Relaxed structures from a DFT study of P on B's site at the P core of the 30° Shockley partial in BP (F-43m)

They can include metastable forms and reference structures, such as a clean host or a free molecule. Learned potentials proposed many of the starting structures, and made any amorphous part.

The defect in the dipole's cell (B287P289), relaxed in r2SCAN:
576
Lattice="17.1489 -15.7539 0.7958 16.2748 15.7539 -0.6512 0 0 12.8304" pbc="T T T"
P 10.015 7.545 -0.246
B 11.885 8.193 -0.155
B 22.999 8.2 -0.201
B 13.823 2.944 -0.051
P 13.776 4.909 -0.103
P 19.34 4.912 -0.085
B 15.63 5.561 -0.083
B 21.177 5.575 -0.128
P 15.611 7.525 -0.095
P 21.161 7.53 -0.137
B 17.465 8.176 -0.091
P 17.468 10.138 -0.068
P 11.896 10.167 -0.135
B 13.77 10.808 -0.075
B 19.319 10.785 -0.086
P 17.549 2.29 -0.016
B 19.382 2.951 -0.041
P 19.336 12.745 -0.032
P 13.812 12.774 -0.011
B 15.685 13.429 0.016
P 10.293 -0.363 0.121
B 12.106 0.314 0.072
B 17.626 0.325 0.063
B 10.366 -2.327 0.22
B 21.472 -2.28 0.211
P 8.564 -3.039 0.336
P 23.422 -5.549 0.362
B 8.572 -4.978 0.357
B 25.292 -4.864 0.45
P 25.294 -2.86 0.407
P 6.725 -5.614 0.464
B 4.903 -2.368 0.592
B 27.21 -2.253 0.73
B 3.131 0.337 0.803
P 4.872 -0.399 0.926
P 32.952 -0.337 0.935
B 31.141 0.336 0.974
P 3.359 2.309 0.97
P 27.364 -0.283 1.09
B 5.267 2.953 1.079
P 5.312 4.931 1.117
B 27.601 3.024 1.228
P 27.621 4.966 1.254
B 7.199 5.552 1.261
B 9.075 8.213 1.324
P 9.151 2.247 1.437
P 25.769 2.396 1.41
P 10.97 4.904 1.426
B 23.938 5.613 1.37
P 23.927 7.554 1.374
B 11.008 2.934 1.49
B 22.145 2.969 1.503
P 16.564 4.906 1.53
P 22.109 4.928 1.463
B 12.831 5.564 1.482
B 18.409 5.561 1.52
P 12.818 7.534 1.465
P 18.39 7.52 1.509
B 14.681 8.182 1.505
B 20.234 8.174 1.48
P 14.69 10.149 1.529
P 20.233 10.128 1.5
B 16.551 10.799 1.547
B 20.409 0.333 1.64
P 14.768 2.287 1.577
P 20.321 2.298 1.562
B 16.61 2.944 1.575
P 16.585 12.765 1.608
B 18.44 13.422 1.604
P 7.551 -0.466 1.66
P 13.024 -0.339 1.698
P 18.579 -0.329 1.669
P 24.077 -0.275 1.666
B 9.314 0.296 1.686
B 14.857 0.324 1.673
P 14.965 -13.433 1.756
B 16.822 -12.771 1.752
P 16.868 -10.806 1.808
B 18.73 -10.154 1.829
P 18.748 -8.187 1.849
B 15.038 -7.529 1.84
P 15.023 -5.569 1.826
B 16.868 -4.913 1.818
P 11.283 -2.969 1.829
P 16.826 -2.95 1.77
B 13.111 -2.302 1.776
B 18.669 -2.293 1.77
B 13.188 -10.138 1.852
P 13.193 -8.183 1.866
B 20.611 -7.536 1.892
P 20.604 -5.564 1.872
B 11.319 -4.929 1.872
B 22.465 -4.902 1.93
P 22.433 -2.928 1.863
B 7.621 -2.383 1.941
B 24.284 -2.232 1.922
P 24.359 -8.208 2.032
B 9.498 -7.55 1.955
P 9.486 -5.601 1.953
B 25.763 0.537 1.986
P 26.235 -5.549 2.098
B 5.8 -4.982 2.097
P 5.812 -3.042 2.143
B 28.118 -4.921 2.253
P 28.153 -2.948 2.321
B 30.054 -2.313 2.397
P 2.239 -0.343 2.405
B 0.428 0.334 2.431
B 5.969 0.311 2.439
P 30.237 -0.334 2.563
B 28.461 0.338 2.636
P 6.2 2.27 2.681
P 28.513 2.332 2.776
B 8.131 2.87 2.95
P 8.135 4.872 2.912
B 26.701 5.621 2.876
B 24.842 3.117 2.975
P 24.843 5.018 2.968
B 10.009 5.55 2.994
P 10.008 7.54 2.963
B 23.005 8.182 3.008
P 11.964 2.276 3.137
P 23.059 2.335 3.111
P 13.772 4.907 3.105
P 19.344 4.909 3.122
B 15.627 5.56 3.125
B 21.182 5.571 3.079
P 15.61 7.525 3.113
P 21.162 7.525 3.07
B 11.879 8.19 3.054
B 17.464 8.177 3.117
P 17.469 10.14 3.14
P 11.892 10.168 3.075
B 13.766 10.808 3.136
B 19.321 10.792 3.122
B 23.093 0.355 3.216
P 17.554 2.289 3.189
B 13.816 2.941 3.158
B 19.388 2.948 3.164
P 13.805 12.775 3.203
P 19.35 12.756 3.179
B 15.676 13.43 3.23
P 17.721 -13.436 3.347
P 10.215 -0.364 3.344
P 15.81 -0.332 3.281
P 21.307 -0.316 3.278
B 12.06 0.312 3.287
B 17.643 0.325 3.264
B 14.072 -12.76 3.386
B 19.598 -12.775 3.378
P 14.103 -10.8 3.436
P 19.651 -10.809 3.436
B 15.952 -10.147 3.421
P 15.964 -8.184 3.44
B 17.817 -7.532 3.447
P 17.805 -5.568 3.432
B 14.092 -4.917 3.427
P 14.051 -2.956 3.381
P 19.616 -2.949 3.399
B 10.343 -2.322 3.433
B 15.886 -2.296 3.36
B 21.461 -2.28 3.421
B 21.526 -10.164 3.504
P 10.428 -8.194 3.536
P 21.548 -8.188 3.514
B 12.268 -7.532 3.479
P 12.253 -5.578 3.465
B 19.658 -4.914 3.455
B 23.42 -7.538 3.603
P 23.423 -5.549 3.569
B 8.554 -4.951 3.575
P 8.526 -2.988 3.562
P 25.306 -2.872 3.609
P 6.722 -5.624 3.674
B 25.297 -4.87 3.655
B 4.925 -2.348 3.794
B 27.233 -2.265 3.92
B 25.798 0.532 3.873
P 5.02 -0.368 3.978
B 3.208 0.326 4.007
P 27.474 -0.296 4.189
P 32.927 -0.336 4.167
B 31.112 0.336 4.208
P 3.366 2.307 4.178
B 5.261 2.957 4.262
P 5.308 4.926 4.323
B 27.616 3.03 4.404
P 27.627 4.967 4.45
P 25.794 2.391 4.475
B 7.191 5.553 4.468
B 9.071 8.214 4.534
P 9.12 2.228 4.646
P 10.96 4.895 4.633
B 23.937 5.61 4.603
P 23.928 7.549 4.599
B 10.992 2.92 4.696
B 22.141 2.969 4.72
P 16.565 4.906 4.736
P 22.107 4.927 4.679
B 12.826 5.557 4.689
B 18.409 5.56 4.725
P 12.815 7.529 4.672
P 18.389 7.519 4.715
B 14.679 8.179 4.712
B 20.233 8.171 4.686
P 14.69 10.146 4.736
P 20.23 10.124 4.707
P 24.181 -0.269 4.763
P 14.771 2.287 4.779
P 20.318 2.297 4.778
B 16.612 2.943 4.78
B 16.551 10.798 4.753
P 16.588 12.763 4.812
B 18.443 13.424 4.806
P 13.04 -0.341 4.885
P 18.572 -0.33 4.89
B 14.867 0.323 4.865
B 20.394 0.332 4.869
P 14.958 -13.433 4.971
B 16.817 -12.769 4.966
P 16.865 -10.805 5.018
B 18.727 -10.151 5.039
B 15.039 -7.529 5.047
P 15.024 -5.57 5.032
B 16.869 -4.914 5.026
P 11.29 -2.976 5.026
P 16.826 -2.952 4.977
B 13.116 -2.305 4.976
B 18.668 -2.294 4.979
B 9.268 0.277 4.965
B 13.191 -10.137 5.055
P 13.195 -8.184 5.071
P 18.747 -8.184 5.058
B 20.611 -7.533 5.101
P 9.494 -5.621 5.145
P 20.607 -5.56 5.079
B 11.324 -4.936 5.074
B 22.47 -4.896 5.137
P 22.443 -2.92 5.066
B 24.307 -2.225 5.113
P 24.356 -8.209 5.241
B 9.502 -7.563 5.154
B 7.621 -2.425 5.241
P 26.231 -5.547 5.308
B 5.795 -4.987 5.305
P 5.798 -3.045 5.356
B 28.111 -4.916 5.466
P 28.142 -2.939 5.538
B 30.037 -2.308 5.612
P 2.259 -0.341 5.584
B 0.452 0.333 5.623
B 5.904 0.312 5.592
P 7.615 -0.54 5.677
P 30.15 -0.323 5.799
B 28.309 0.362 5.875
P 6.188 2.27 5.871
P 28.467 2.339 5.989
P 8.132 4.873 6.118
B 26.709 5.602 6.08
B 8.124 2.875 6.155
B 24.904 2.962 6.175
P 24.876 4.934 6.171
B 10.008 5.549 6.201
P 10.008 7.538 6.169
B 22.999 8.187 6.214
P 11.976 2.276 6.337
P 23.084 2.314 6.313
P 13.775 4.908 6.31
P 19.34 4.909 6.33
B 15.629 5.561 6.331
B 21.176 5.571 6.287
P 15.611 7.525 6.32
P 21.159 7.524 6.277
B 11.88 8.188 6.26
B 17.464 8.175 6.324
P 17.467 10.138 6.347
P 11.894 10.164 6.28
B 13.768 10.806 6.34
B 19.317 10.789 6.329
B 23.227 0.359 6.398
P 17.551 2.289 6.396
B 13.824 2.943 6.361
B 19.383 2.949 6.373
P 13.81 12.773 6.405
P 19.339 12.752 6.383
B 15.681 13.43 6.431
P 10.329 -0.367 6.537
P 15.806 -0.333 6.486
P 21.379 -0.318 6.467
B 12.13 0.312 6.478
B 17.631 0.324 6.472
P 17.727 -13.437 6.552
B 14.051 -12.766 6.598
B 19.599 -12.774 6.582
P 14.095 -10.803 6.645
P 19.652 -10.809 6.643
B 15.948 -10.149 6.631
P 15.962 -8.185 6.649
P 17.806 -5.567 6.64
B 14.093 -4.92 6.633
P 14.054 -2.959 6.585
P 19.621 -2.946 6.605
B 10.369 -2.344 6.638
B 15.887 -2.297 6.566
B 21.472 -2.281 6.626
B 21.526 -10.165 6.708
P 10.429 -8.208 6.74
P 21.547 -8.19 6.723
B 12.269 -7.54 6.685
B 17.816 -7.532 6.656
P 12.256 -5.585 6.67
B 19.66 -4.912 6.663
B 23.419 -7.538 6.811
P 23.421 -5.548 6.778
B 8.584 -5.03 6.777
P 8.58 -3.117 6.761
P 25.293 -2.86 6.823
P 6.724 -5.632 6.877
B 25.291 -4.864 6.865
B 4.903 -2.348 6.99
B 27.209 -2.253 7.145
P 4.939 -0.35 7.133
B 3.157 0.332 7.213
P 32.948 -0.337 7.351
B 31.138 0.337 7.391
P 3.359 2.308 7.385
P 27.364 -0.282 7.506
B 5.262 2.949 7.466
P 5.308 4.919 7.528
B 27.6 3.024 7.643
P 27.622 4.966 7.669
B 7.191 5.55 7.675
B 9.072 8.212 7.739
P 9.153 2.238 7.84
P 25.769 2.396 7.826
P 10.969 4.901 7.837
B 23.938 5.607 7.785
P 23.929 7.545 7.789
B 11.012 2.93 7.899
B 22.144 2.967 7.918
P 16.566 4.907 7.944
P 22.109 4.925 7.878
B 12.831 5.562 7.895
B 18.41 5.561 7.934
P 12.817 7.533 7.879
P 18.39 7.519 7.923
B 14.68 8.181 7.92
B 20.235 8.171 7.894
P 14.689 10.148 7.944
P 20.233 10.124 7.911
P 14.775 2.287 7.988
P 20.321 2.297 7.977
B 16.615 2.945 7.988
B 16.55 10.799 7.961
P 16.584 12.764 8.021
B 18.439 13.421 8.013
P 7.676 -0.557 8.1
P 13.066 -0.343 8.095
P 18.579 -0.33 8.083
P 24.076 -0.274 8.082
B 9.397 0.292 8.12
B 14.882 0.323 8.076
B 20.408 0.333 8.055
P 14.964 -13.432 8.174
B 16.821 -12.77 8.17
P 16.867 -10.806 8.226
B 18.729 -10.154 8.247
P 15.024 -5.57 8.241
B 16.869 -4.914 8.233
P 11.306 -2.987 8.235
P 16.827 -2.951 8.184
B 13.128 -2.308 8.184
B 18.669 -2.294 8.185
B 13.188 -10.139 8.267
P 13.193 -8.185 8.281
P 18.747 -8.187 8.267
B 15.038 -7.529 8.255
B 20.61 -7.537 8.31
P 20.604 -5.565 8.289
B 11.332 -4.946 8.282
B 22.464 -4.901 8.347
P 22.432 -2.928 8.279
B 24.284 -2.232 8.337
P 24.356 -8.211 8.448
B 9.51 -7.581 8.365
P 9.509 -5.65 8.358
B 7.658 -2.47 8.364
B 25.762 0.537 8.403
P 26.234 -5.55 8.513
B 5.801 -4.99 8.505
P 5.813 -3.048 8.534
B 28.117 -4.921 8.668
P 28.152 -2.948 8.737
B 5.987 0.286 8.693
B 30.053 -2.313 8.813
P 2.249 -0.345 8.798
B 0.436 0.331 8.842
P 30.236 -0.333 8.979
B 28.46 0.339 9.054
P 6.222 2.245 9.056
P 28.512 2.333 9.193
P 8.14 4.868 9.32
B 26.702 5.617 9.295
B 8.146 2.864 9.355
B 24.841 3.116 9.392
P 24.843 5.017 9.385
B 10.014 5.549 9.407
P 10.009 7.539 9.376
B 23.005 8.178 9.422
P 11.985 2.279 9.544
P 23.059 2.335 9.527
P 13.779 4.91 9.517
P 19.344 4.909 9.537
B 15.631 5.562 9.539
B 21.182 5.569 9.494
P 15.612 7.526 9.527
P 21.163 7.523 9.485
B 11.881 8.19 9.469
B 17.465 8.176 9.531
P 11.892 10.168 9.49
B 19.321 10.787 9.533
B 23.092 0.355 9.632
P 17.555 2.289 9.604
B 13.829 2.946 9.569
B 19.389 2.948 9.58
P 17.469 10.138 9.553
B 13.766 10.808 9.551
P 19.346 12.747 9.583
P 13.806 12.775 9.618
B 15.677 13.429 9.643
P 10.351 -0.362 9.722
P 15.814 -0.332 9.698
P 21.306 -0.316 9.695
B 12.146 0.315 9.678
B 17.645 0.325 9.681
P 17.724 -13.439 9.764
B 14.072 -12.76 9.803
B 19.602 -12.779 9.793
B 15.951 -10.146 9.838
P 17.804 -5.567 9.849
B 14.095 -4.918 9.844
P 14.057 -2.958 9.798
P 19.615 -2.949 9.815
B 10.379 -2.339 9.835
B 15.89 -2.296 9.776
B 21.46 -2.279 9.837
P 14.102 -10.799 9.853
P 19.652 -10.813 9.853
B 21.528 -10.175 9.916
P 15.963 -8.184 9.857
P 21.55 -8.194 9.932
B 12.27 -7.536 9.896
B 17.816 -7.531 9.864
P 12.258 -5.582 9.883
B 19.657 -4.914 9.871
P 8.584 -3.098 9.938
P 10.432 -8.201 9.957
B 23.42 -7.539 10.018
P 23.423 -5.55 9.984
B 8.586 -5.022 9.971
P 25.305 -2.873 10.024
P 6.729 -5.629 10.083
B 25.296 -4.87 10.07
B 4.922 -2.371 10.175
B 27.233 -2.265 10.335
P 5.005 -0.403 10.267
B 25.797 0.532 10.29
B 3.212 0.317 10.411
P 27.474 -0.297 10.605
P 32.932 -0.338 10.579
B 31.116 0.335 10.624
P 3.376 2.295 10.593
B 5.284 2.915 10.664
P 5.32 4.91 10.736
B 27.615 3.03 10.822
P 25.793 2.391 10.891
P 27.626 4.969 10.87
B 7.202 5.55 10.88
B 9.074 8.214 10.948
P 7.797 -0.606 10.994
P 9.164 2.233 11.043
P 10.974 4.903 11.044
B 23.937 5.612 11.02
P 23.928 7.552 11.017
B 11.017 2.931 11.107
B 22.14 2.97 11.137
P 22.107 4.928 11.095
B 12.834 5.563 11.102
B 18.411 5.562 11.141
P 12.819 7.533 11.086
P 18.391 7.522 11.13
B 14.682 8.181 11.127
B 20.237 8.175 11.101
P 20.235 10.131 11.119
P 24.181 -0.268 11.178
P 14.773 2.288 11.198
P 20.317 2.297 11.194
B 16.614 2.945 11.196
P 16.567 4.908 11.151
P 14.692 10.147 11.151
B 16.553 10.797 11.168
P 16.59 12.762 11.226
B 18.448 13.416 11.217
P 13.051 -0.339 11.312
P 18.57 -0.329 11.309
B 9.433 0.286 11.31
B 14.874 0.324 11.289
B 20.392 0.333 11.286
P 14.959 -13.433 11.387
B 16.818 -12.771 11.381
P 16.866 -10.806 11.434
B 16.868 -4.913 11.443
P 11.298 -2.977 11.446
P 16.825 -2.95 11.396
B 13.122 -2.304 11.394
B 18.666 -2.293 11.396
B 18.729 -10.153 11.454
B 13.19 -10.136 11.472
P 13.194 -8.182 11.49
P 18.747 -8.185 11.474
B 15.038 -7.528 11.464
B 20.612 -7.535 11.516
P 15.023 -5.568 11.451
P 20.607 -5.561 11.495
B 11.327 -4.937 11.492
P 22.443 -2.92 11.482
B 24.307 -2.225 11.528
B 9.504 -7.564 11.579
P 9.499 -5.625 11.572
B 22.47 -4.897 11.552
B 7.673 -2.451 11.557
P 24.358 -8.21 11.653
P 26.232 -5.547 11.722
B 5.803 -4.972 11.717
P 5.819 -3.021 11.748
B 28.112 -4.916 11.881
P 28.143 -2.938 11.953
B 30.038 -2.308 12.027
P 2.27 -0.353 11.992
B 0.462 0.33 12.035
P 30.152 -0.324 12.213
P 6.236 0.191 12.18
B 28.31 0.361 12.29
P 6.269 2.382 12.325
P 28.467 2.339 12.404
P 8.156 4.894 12.529
B 26.707 5.608 12.502
B 8.191 2.9 12.575
B 24.903 2.964 12.591
P 24.875 4.936 12.588
B 10.025 5.56 12.615
P 23.084 2.316 12.728
B 23.227 0.36 12.813
P 11.976 2.278 12.758
P 15.798 -0.332 12.912
P 21.379 -0.318 12.882
P 17.731 -13.439 12.965
B 14.051 -12.767 13.013
B 19.605 -12.779 12.994
B 15.948 -10.149 13.046
P 14.048 -2.956 13.008
P 19.621 -2.945 13.021
B 15.883 -2.296 12.986
P 14.095 -10.803 13.061
P 19.655 -10.812 13.056
B 21.531 -10.173 13.121
P 15.962 -8.185 13.064
P 21.55 -8.193 13.135
B 12.266 -7.535 13.105
B 17.816 -7.532 13.071
P 12.251 -5.579 13.093
P 17.806 -5.566 13.056
B 14.089 -4.917 13.053
B 19.66 -4.912 13.078
P 10.426 -8.199 13.166
B 23.421 -7.539 13.225
